[WC] Ga4Rh3 (R-3m), gold-for-rhodium substitution (Au(Rh)) (14-fold site), substituted fraction x = 1/12 (remark: doubtful: it includes the strain energy of another functional's geometry): ΔE_sub = 1.14 eV
[r²SCAN] C5Hf3Ti2 (C2/m), silver-for-titanium substitution (Ag(Ti)), substituted fraction x = 1/6: ΔE_sub = 7.14 eV
[PBEsol] Al4LaSc5 (P4/mmm), barium-for-lanthanum substitution (Ba(La)), substituted fraction x = 1/4: ΔE_sub = 0.90 eV
[PET-OMat-S (machine-learned potential)] NiCo2S4 (I41/amd), Sb substituting for Ni, 1 in 4: ΔE_sub = 1.97 eV